DFT results

Mo2S3Se (No. 156)
functional: PBE+D3(BJ)
lattice constant a: 3.179 Å
lattice constant c: 12.23 Å
density: 5.694 g/cm³
mean distance to the nearest neighbour: 2.421 Å
shortest distance from Se to its first shell of neighbours: 2.518 Å
longest distance from Se to its first shell of neighbours: 2.518 Å

Al2Ga3InN6 (No. 8), biaxial ε_∥ = -0.5%, (001) plane
functional: PBE
lattice constant a: 11.91 Å
lattice constant b: 3.223 Å
lattice constant c: 7.739 Å
density: 5.345 g/cm³
mean distance to the nearest neighbour: 1.942 Å
shortest distance from In to its first shell of neighbours: 2.100 Å

Ga5In3Se8, 2D form
functional: LDA
lattice constant a: 3.797 Å
lattice constant b: 13.20 Å
mean distance to the nearest neighbour: 2.468 Å
height between the outermost atoms: 5.258 Å
shortest distance from In to its first shell of neighbours: 2.548 Å
longest distance from In to its first shell of neighbours: 2.701 Å

HfMo2O8Zr (No. 21)
functional: PBEsol
lattice constant a: 5.542 Å
lattice constant b: 10.44 Å
lattice constant c: 5.542 Å
density: 6.109 g/cm³
mean distance to the nearest neighbour: 2.020 Å

GeMoSi3W (No. 99), biaxial ε_∥ = -1%, (001) plane
functional: r²SCAN
lattice constant a: 3.205 Å
lattice constant c: 7.940 Å
density: 8.890 g/cm³
mean distance to the nearest neighbour: 2.596 Å
shortest distance from Si to its first shell of neighbours: 2.567 Å
longest distance from Si to its first shell of neighbours: 2.776 Å

CdZn4Te5 (I-4m2), +1.5% biaxial strain in the (001) plane
functional: PBE
lattice constant a: 4.497 Å
lattice constant c: 30.86 Å
density: 5.385 g/cm³
mean distance to the nearest neighbour: 2.712 Å
shortest distance from Te to its first shell of neighbours: 2.694 Å
longest distance from Te to its first shell of neighbours: 2.845 Å

NbS3SeW, 2D form, -0.75% in-plane uniaxial strain perpendicular to the shortest lattice vector
functional: PBE
lattice constant a: 3.312 Å
lattice constant b: 5.694 Å
mean distance to the nearest neighbour: 2.451 Å
height between the outermost atoms: 3.285 Å
shortest distance from Nb to its first shell of neighbours: 2.450 Å
longest distance from Nb to its first shell of neighbours: 2.594 Å

S3Se3Te2W4 (No. 156)
functional: rev-vdW-DF2
lattice constant a: 3.305 Å
lattice constant c: 26.25 Å
density: 8.854 g/cm³
mean distance to the nearest neighbour: 2.530 Å